First-principles data

Hf-Ti compound HfTi3 in Cmcm, no. 63 by DFT (r2SCAN) -> enthalpy of formation 0.0 eV/atom
magnesium gold antimonide MgAuSb in F-43m, no. 216 by PET-OMat-S (machine-learned potential) -> enthalpy of formation -0.4 eV/atom
GaAl4As2Bi3 in I-4m2, no. 119 by TM -> enthalpy of formation 0.0 eV/atom
In6Te3Se2S in P1 by HSE06+D3(BJ) (remark: doubtful: it relaxed to a cell whose proportions differ from the given one's by over 8%) -> enthalpy of formation -0.5 eV/atom
IrAlCu2 in P4mm by DFT (r2SCAN) -> enthalpy of formation -0.3 eV/atom
LuInB2O6 in R-3, no. 148 by hybrid DFT (HSE06) -> enthalpy of formation -2.7 eV/atom
H2Pb2SOI2 in Cm, no. 8 by rVV10 -> enthalpy of formation -0.8 eV/atom
InAl4P3As2 in I-4m2, no. 119 by DFT (PBEsol) -> enthalpy of formation -0.4 eV/atom
Hf3TiC4 in Pmmm by DFT (LDA) -> enthalpy of formation -1.0 eV/atom
Fe-Al compound FeAl2 in Fddd, no. 70 by r2SCAN+rVV10 -> enthalpy of formation -0.2 eV/atom [experiment: FeAl2 (P-1): formation enthalpy -18.9 kcal/mol, or -0.273 eV/atom (298 K)]
Zn2Sn2Sb3P in C2, no. 5 by DFT (LDA) -> enthalpy of formation -0.1 eV/atom
CsCaP in P-62m by PET-MAD-S 1.6+D3(BJ) (machine-learned potential) -> enthalpy of formation -0.3 eV/atom